First-principles data

crystal & theory & log10 k$_{fwd}$ (s⁻¹ per site, unit coverages) at 200 °C & log10 k$_{fwd}$ (s⁻¹ per site, unit coverages) at 300 °C & log10 k$_{fwd}$ (s⁻¹ per site, unit coverages) at 400 °C & log10 of the backward rate constant in site⁻¹ s⁻¹ at 300 °C and unit coverages \\
\hline
surface reaction C$_{2}$H$_{5}$* + O* ⟶ C$_{2}$H$_{4}$* + OH* on the Mo(321) slab & harmonic transition-state theory on RPBE//rev-vdW-DF2 & -2.9 & -0.1 & 1.8 & 5.9 \\